First-principles data

Task: estimate the rev-vdW-DF2 result for subsurface O interstitial in Pt(111) (O adlayer at 4.2 at./nm² (2 at./cell), most weakly held atom buried at its energetically preferred site 2.15–4.3 Å down, rest of the layer still on the surface).
Answer: perpendicular height of oxygen measured from the outermost atoms of the clean surface -3.78 Å, shortest O–Pt distance 2.01 Å, minimum separation between this O and the remaining O adatoms 5.36 Å and net Bader charge of O -0.72 e

Q: What does rev-vdW-DF2 give for the TS for O penetration into the Al/Ru-terminated RuAl(110) surface (end states: most stable surface site and most stable subsurface site down to 2.15 Å, moving atom: the most weakly adsorbed of 8 O per cell (10.5 nm⁻²), others remain adsorbed) (remark: the saddle leads to a state with another adatom moved)?
A: The perpendicular height of oxygen measured from the outermost atoms of the clean surface is 0.18 Å, the shortest O–Al distance is 1.84 Å, the shortest O–Ru distance is 1.97 Å, the minimum separation between this O and the remaining O adatoms is 2.62 Å and the net Bader charge of O is -1.15 e.

Q: What does rev-vdW-DF2 give for atomic O on the Si-terminated MnP-type RhSi(011) surface (axes b < a < c, the most weakly bound atom of an adsorbed layer of 5.1 O atoms/nm² (4 per cell), with the others left on the surface, most stable site) (remark: metastable, as a structure with a displaced host atom lies lower)?
A: The perpendicular height of oxygen measured from the outermost atoms of the clean surface is 0.67 Å, the shortest O–Si distance is 1.67 Å, the shortest O–Rh distance is 2.09 Å, the minimum separation between this O and the remaining O adatoms is 2.65 Å and the net Bader charge of O is -1.24 e.